Simulation summary

Formula	Space group	Case	Functional	Remark	Result	observed
(110) Ti4WCo3 surface	P4/mmm, #123	6.4 Å slab	BEEF-vdW	doubtful: it includes the strain energy of another functional's geometry	surface energy σ 2.2 J m-2	-
Y2AgSe	Cmcm	(110) surface, 3.9 Å film	optPBE-vdW	doubtful: it includes the strain energy of another functional's geometry	surface energy σ 1.2 J m-2	-
silver gallium telluride (AgGaTe2)	P2_1/c, #14	(010) surface plane, 12.2 Å slab	LDA	doubtful: it includes the strain energy of another functional's geometry	surface energy σ 0.3 J m-2	-
(10-10) ScCo2 surface	P6_3/mmc, #194	8.2 Å slab	PBEsol	-	calculated band gap 0.0 eV	bulk ScCo2 (MgCu2 type, Fd-3m): band gap = 0 eV (a metal, no gap)